Calculated properties

formula, system, theory, remark, "infrared intensity (per cell, field normal to the surface) [km/mol]"
α-cristobalite SiO₂(101) slab bearing 4.9 single silanols (≡Si-OH) per square nanometer of surface, "band of the bend of OH bonded to Si (mixed with the Si-O stretch of OH bonded to Si; motion of the slab's own bonds; 4 modes per cell) at the reacting site before the step O-H* + SiMe2(NMe2)2 → O-SiMe2(NMe2)* + HNMe2, 1.6 nm² supercell", r2SCAN+rVV10, not checked against measurements, 130